Calculated properties

Task: estimate the r²SCAN result for ε-Ag3Sn (uniaxial strain ∥ [010]: -1.5%).
Answer: lowest optical phonon frequency at Γ (imaginary shown as negative) 60.16 cm^-1